Simulation summary

At the r2SCAN level, orthorhombic Ni₃Pt₃TiHf [Fmmm] (P = 1.5 GPa) shows a density of states within about 0.4 eV of the Fermi level of 0.453 states/eV per atom.
According to LDA, trigonal GeSn₃S₅Te₃ [P3m1] has a density of states within about 0.4 eV of the Fermi level of 0.358 states/eV per atom.
According to PBEsol, Ti4CoNi3Si4 [Pm] (-3% uniaxial strain along [010]) has a density of states within about 0.4 eV of the Fermi level of 0.627 states/eV per atom, an energy relative to the unstrained cell of 6.673 meV/atom and a uniaxial stress, positive in tension of -5.234 GPa.
According to r2SCAN, triclinic RhCoW₂ [P1] has a density of states within about 0.4 eV of the Fermi level of 0.815 states/eV per atom.
According to PBEsol, orthorhombic Au₈Nb₃Ta [Immm] has a density of states within about 0.4 eV of the Fermi level of 0.351 states/eV per atom.
At the HSE06+D3(BJ) level, trigonal Pt₂Mo₂S₅Te₃ [P3m1] shows a density of states within about 0.4 eV of the Fermi level of 0.298 states/eV per atom.
At the PBEsol level, tetragonal AgGdMg₂ [I4/mmm] shows a density of states within about 0.4 eV of the Fermi level of 1.187 states/eV per atom, a shear modulus (Hill average) of 21.30 GPa, a Young's modulus (Hill average) of 56.23 GPa, a largest spin moment on one atom of 7.174 μB, a Poisson's ratio (Hill average) of 0.320 and a longitudinal speed of sound in a polycrystal of 3.633 km/s.
According to PBEsol, TiWCo5RhAl4 [Pmmm] has a density of states within about 0.4 eV of the Fermi level of 0.696 states/eV per atom, a spin polarisation near the Fermi level of 2.56 % and a largest spin moment on one atom of 0.637 μB.
According to HSE03, triclinic Ag₃Te₆BrCl₂ [P1] (remark: doubtful: the average over energy may be far from the value at the Fermi level itself, and can even change the other way) has a density of states within about 0.4 eV of the Fermi level of 0.202 states/eV per atom.
According to PBEsol+SOC, tetragonal Co₂GdGe₂ [I4/mmm] ([001]–[100] shear strain: +3%) has a density of states within about 0.4 eV of the Fermi level of 0.754 states/eV per atom, a largest spin moment on one atom of 6.772 μB and a largest orbital moment on one atom, in size of 0.049 μB.
At the r2SCAN level, tetragonal GaInPu₂ [P4/mmm] (remark: doubtful: it relaxed to a cell whose proportions differ from the given one's by over 8%) shows a density of states within about 0.4 eV of the Fermi level of 1.559 states/eV per atom and a largest spin moment on one atom of 5.327 μB.
At the revTPSS level, Zr2CoSi3 [P63/mmc] shows a density of states within about 0.4 eV of the Fermi level of 0.510 states/eV per atom.
According to PBEsol, trigonal MoW₂SiC₄ [P3m1] (ordered, space group P3m1, 20% unlike pairs) has a density of states within about 0.4 eV of the Fermi level of 0.500 states/eV per atom.
At the MS-B86bl level, orthorhombic Hf₄CO [Pmm2] shows a density of states within about 0.4 eV of the Fermi level of 0.442 states/eV per atom.
At the PBEsol level, tetragonal Cu₂LuO₄ [I4₁/a] (+2% uniaxial deformation along [001]) shows a density of states within about 0.4 eV of the Fermi level of 0.408 states/eV per atom, a spin polarisation near the Fermi level of 27.02 %, a largest spin moment on one atom of 0.219 μB, an energy relative to the unstrained cell of 3.894 meV/atom and a uniaxial stress, positive in tension of 6.029 GPa.
According to r2SCAN, tetragonal Al₃FeRu₄ [P4/mmm] has a density of states within about 0.4 eV of the Fermi level of 0.622 states/eV per atom and a largest spin moment on one atom of 2.819 μB.